First-principles data

r²SCAN gives Bi2CTe (space group Cm) (remark: doubtful: it includes the strain energy of another functional's geometry) a formation energy from the elements of 0.79 eV per atom.

rev-vdW-DF2 predicts that ZrPtSSe3 (space group P3m1) has a formation energy from the elements of -0.96 eV per atom.